According to PBEsol, Be-substituted rocksalt MgO (1 Be_Mg per 16-f.u. cell) ((001) film at -2% biaxial strain, space group Cm, pseudocubic axes a ≤ b) (remark: the same calculation in r2SCAN+rVV10 missed its lab check; r2SCAN+rVV10 missed a lab check of how strain shifts anatase's soft mode) has a polar soft-mode frequency ωSM along a of 394 1/cm, a frequency of the soft mode polarized along b of 394 1/cm, an ω_soft (E ∥ c) of 336 1/cm, a soft-mode fraction of the ionic dielectric constant along a of 0.15, a soft-mode dielectric strength normalised to the sum over all polar phonons (E ∥ b) of 0.15 and a soft-mode share of the c-axis lattice permittivity of 0.42.

At the LDA level, layered perovskite Sr3Ti2O7 (Ruddlesden-Popper type) with Ca occupying 2 of the Sr sites in every 2 formula units (lowest arrangement found, stress-free, space group Cc, the ideal Ruddlesden-Popper cell's axes a ≤ b) (remark: the same calculation in r2SCAN+rVV10 missed its lab check; the cell is polar, so this may be a frozen ferroelectric's response) shows a polar soft-mode frequency ωSM along a of 152 1/cm, a frequency of the soft mode polarized along b of 152 1/cm, an ω_soft (E ∥ c) of 236 1/cm, a soft-mode fraction of the ionic dielectric constant along a of 0.11, a soft-mode dielectric strength normalised to the sum over all polar phonons (E ∥ b) of 0.11 and a soft-mode share of the c-axis lattice permittivity of 0.11.

At the r2SCAN+rVV10 level, rutile-structured TiO2 with Ta-for-Ti substitutions and Ti vacancies (4 and 1, respectively, per 16 f.u.) (lowest arrangement found, stress-free, space group F222, the ideal rutile cell's axes a ≤ b) (remark: this method missed its lab check; the rutile cell can't hold a distortion that may lower it; functionals disagree on whether it's polar; undoped rutile TiO2 comes out much too soft) shows a polar soft-mode frequency ωSM along a of 22 1/cm, a frequency of the soft mode polarized along b of 22 1/cm, an ω_soft (E ∥ c) of 71 1/cm, a soft-mode fraction of the ionic dielectric constant along a of 0.85, a soft-mode dielectric strength normalised to the sum over all polar phonons (E ∥ b) of 0.85 and a soft-mode share of the c-axis lattice permittivity of 0.13.

According to r2SCAN+rVV10, perovskite-type SrZrO3 ((001) film at +2% biaxial strain, space group Pnma, pseudocubic axes a ≤ b) (remark: this method missed its lab check; r2SCAN+rVV10 missed a lab check of how strain shifts anatase's soft mode) has a polar soft-mode frequency ωSM along a of 120 1/cm, a frequency of the soft mode polarized along b of 120 1/cm, an ω_soft (E ∥ c) of 114 1/cm, a soft-mode fraction of the ionic dielectric constant along a of 0.29, a soft-mode dielectric strength normalised to the sum over all polar phonons (E ∥ b) of 0.29 and a soft-mode share of the c-axis lattice permittivity of 0.12.

According to r2SCAN+rVV10, perovskite-type SrTiO3 in which lanthanum replaces 1 of the strontium atoms and aluminum replaces 1 of the titanium atoms in 4 formula units (lowest arrangement found, (110) film at +2% biaxial strain, space group P1, pseudocubic axes a ≤ b) (remark: this method missed its lab check; functionals disagree on how polar it is; for one orientation of the dopants; the cell is polar, so this may be a frozen ferroelectric's response; r2SCAN+rVV10 missed a lab check of how strain shifts anatase's soft mode; omits the quantum motion that keeps real SrTiO3 non-polar) has a polar soft-mode frequency ωSM along a of 77 1/cm, a frequency of the soft mode polarized along b of 68 1/cm, an ω_soft (E ∥ c) of 112 1/cm, a soft-mode fraction of the ionic dielectric constant along a of 0.55, a soft-mode dielectric strength normalised to the sum over all polar phonons (E ∥ b) of 0.10 and a soft-mode share of the c-axis lattice permittivity of 0.66.

At the LDA level, rutile TiO2 with 2 Ti replaced by Y and 1 oxygen vacancy in a supercell of 8 formula units (lowest arrangement found, (110) film at 0% biaxial strain, space group Imm2, the ideal rutile cell's axes a ≤ b) (remark: the same calculation in r2SCAN+rVV10 missed its lab check; for one orientation of the dopants; r2SCAN+rVV10 missed a lab check of how strain shifts anatase's soft mode; undoped rutile TiO2 comes out much too soft) shows a polar soft-mode frequency ωSM along a of 251 1/cm, a frequency of the soft mode polarized along b of 251 1/cm, an ω_soft (E ∥ c) of 131 1/cm, a soft-mode fraction of the ionic dielectric constant along a of 0.30, a soft-mode dielectric strength normalised to the sum over all polar phonons (E ∥ b) of 0.30 and a soft-mode share of the c-axis lattice permittivity of 0.21.

According to PBEsol, a rutile TiO2 supercell (8 formula units) with 1 Zr substituting for Ti ((101) film clamped to the lattice of RuO2, space group P-1, the ideal rutile cell's axes) (remark: the same calculation in r2SCAN+rVV10 missed its lab check; functionals disagree on whether it's polar; for one orientation of the dopants; r2SCAN+rVV10 missed a lab check of how strain shifts anatase's soft mode; undoped rutile TiO2 comes out much too soft) has a polar soft-mode frequency ωSM along a of 23 1/cm, a frequency of the soft mode polarized along b of 44 1/cm, an ω_soft (E ∥ c) of 44 1/cm, a soft-mode fraction of the ionic dielectric constant along a of 0.10, a soft-mode dielectric strength normalised to the sum over all polar phonons (E ∥ b) of 0.35 and a soft-mode share of the c-axis lattice permittivity of 0.50.

At the PBEsol level, rutile TiO2–SnO2 with (100) superlattice ordering (3 and 3 cation planes in turn, stress-free, space group P2, the ideal rutile cell's axes) (remark: the same calculation in r2SCAN+rVV10 missed its lab check; the cell is polar, so this may be a frozen ferroelectric's response; undoped rutile TiO2 comes out much too soft) shows a polar soft-mode frequency ωSM along a of 233 1/cm, a frequency of the soft mode polarized along b of 203 1/cm, an ω_soft (E ∥ c) of 230 1/cm, a soft-mode fraction of the ionic dielectric constant along a of 0.55, a soft-mode dielectric strength normalised to the sum over all polar phonons (E ∥ b) of 0.78 and a soft-mode share of the c-axis lattice permittivity of 0.17.